DFT results

r2SCAN predicts that As-site H (H_As) in InAs (+2 charge state, H relaxes to an interstitial-like position next to the vacated site) (remark: the host's gap nearly or wholly closes in this functional) has a H–In stretching force constant for the 2 nearest In atoms among the neighbors of H and of its initial site of 0.4 eV/Å² and a radial force constant for the 3rd to 4th shortest H–In contacts (counting In atoms neighbouring H or its unrelaxed site) of -0.1 eV/Å².